First-principles data

1. Mo-Mn compound MoMn [Cmmm, #65], (010)-oriented surface, 8.5 Å film: PET-OMat-S (machine-learned potential) γ_surf 2.55 J/m2
2. ordered Zr₀.₅Ti₀.₅Se₂ [P2/m, #10], two-dimensional structure, 2 layers: DFT-r2SCAN vacuum work function 5.48 eV